| compound | space group | system | functional | remark | result |
|---|---|---|---|---|---|
| IrCs2OCl5 | Cmcm, No. 63 | O-site F, 1/4 substitution | GW (G0W0@r2SCAN) | doubtful | calculated maximum bandgap in the neighbourhood of the Fermi energy 2.286 eV |
| ordered Ta0.5Nb1.5C | Pmn21, No. 31 | neutral Nb vacancy (site 1 of 3), pure-element reservoirs, 24-atom supercell | DFT (LDA) | doubtful: it includes the strain energy of another functional's geometry | defect formation enthalpy ΔH_f 5.40 eV |
| CaPb3Cu4As4F4 | I4mm | - | DFT (r2SCAN) | - | electronic density of states near the Fermi level (within about 0.4 eV) 0.346 states/eV per atom; CaCuAsF–PbCuAsF mixing energy (P4/nmm endmembers as reference) -1.453 meV/atom |
| Ga2V6C | I4/mmm, No. 139 | - | DFT (r2SCAN) | - | electronic density of states near the Fermi level (within about 0.2 eV) 0.790 states/eV per atom |
| ordered SrYAuSe1.5S1.5 | Pm, No. 6 | - | SCAN | doubtful: it includes the strain energy of another functional's geometry | heat of formation -1.71 eV per atom |
| Ag8SF6 | R-3, No. 148 | F-site O, 1/12 substitution | DFT (r2SCAN) | - | lattice parameter c 9.550 angstrom; mean dopant–neighbour distance over the 4 closest atoms 2.214 angstrom; relative change in mean atomic volume -2.915 % |
| AgCuPd2La2Ca2 | Cm, No. 8 | - | r2SCAN+SOC | - | volume per atom 25.3 Å³ per atom |
| Zr3Mn3Ge2Si | P-62m | (10-10) surface, 11.3 Å film | PBEsol+DMFT | - | largest paramagnetic-state d-shell local moment at long times 2.901 μ_B; maximum instantaneous local moment of a d shell 3.227 μ_B |
| Nb3W4Mo4 | C2/m | (110) surface, 8.9 Å film | DFT (PBEsol) | - | work function 4.48 eV |
| ordered CdS0.6Te0.4 | R3m, No. 160 | - | PET-MAD-S 1.6 (machine-learned potential) | - | heat of formation -0.68 eV per atom |
| 2H-WTe2 | P63/mmc, No. 194 | W-site Au, 1/8 substitution | DD-RSH-CAM | doubtful | net spin magnetisation per cell 0.500 μ_B; largest local magnetic moment (spin contribution) 0.545 μ_B |
| Rb2RhF6 | P-3m1 | Sr substituting for Rb, 1 in 6 | vdW-DF-C09 | - | calculated maximum bandgap in the neighbourhood of the Fermi energy 2.088 eV; calculated HOMO-LUMO energy gap ΔE_HL 0.000 eV |
| VBa2Se4 | P21/m, No. 11 | - | DFT (r2SCAN) | - | electronic density of states near the Fermi level (within about 0.4 eV) 0.266 states/eV per atom; spin polarization around the Fermi energy 99.68 %; largest local magnetic moment (spin contribution) 1.066 μ_B |
| AlAg5Au2 | Pbam, No. 55 | neutral Au vacancy, pure-element reservoirs, 32-atom supercell | r2SCAN-L | doubtful: it includes the strain energy of another functional's geometry | defect formation enthalpy ΔH_f 0.87 eV |
| ordered Rb0.5K0.5ClF6 | R-3, No. 148 | - | DFT (r2SCAN) | - | heat of formation -1.28 eV per atom |
| AlFe | Pm-3m, No. 221 | Fe-site Pt, 25% Pt doping | AM05+SOC | doubtful: the result may owe much to the strain of another method's geometry | electronic density of states near the Fermi level (within about 0.4 eV) 0.925 states/eV per atom; net spin magnetisation per cell 1.294 μ_B; largest local magnetic moment (spin contribution) 0.484 μ_B |
| ordered Sr0.5Ca0.5Mg0.25Zn0.75 | Fmmm, No. 69 | - | DFT (r2SCAN) | - | electronic density of states near the Fermi level (within about 0.4 eV) 0.737 states/eV per atom; Sr4MgZn3–Ca4MgZn3 mixing energy (I4/mmm endmembers as reference) 11.05 meV/atom |
| La5IrGa2 | Pbam | (100) surface, 15.8 Å film | DFT (PBEsol) | - | surface energy σ 0.82 J m-2 |
| InMg2SrGe | I4mm, No. 107 | - | DFT (r2SCAN) | - | volume per atom 25.5 Å³ per atom |
| GaNaO2 (110) | I-42d, No. 122 | 5.5 Å slab | hybrid DFT (HSE06) | - | IP 6.48 eV |
| AlIr2TiY (100) | I-4m2, No. 119 | 4.0 Å slab | DFT (PBEsol) | - | work function 3.90 eV |
| AgInGeO4 | I-4 | - | SevenNet-l3i5 (machine-learned potential) | without LO-TO splitting | highest-frequency Γ mode without LO–TO splitting 727 cm-1 |
| NiPd3Cu2Sn2 | Pmmm | - | DFT (LDA) | doubtful: it includes the strain energy of another functional's geometry | heat of formation -0.25 eV per atom |
| Ti5Mn4Cu | P4/mmm | - | DFT (PBEsol) | - | lowest Γ-point phonon frequency excluding acoustic modes (imaginary reported as negative) 44.89 cm-1 |